First-principles data

When CdSnSb2 (I-42d) is calculated with MACE-MPA-0 (machine-learned potential), the K0 is 40 GPa.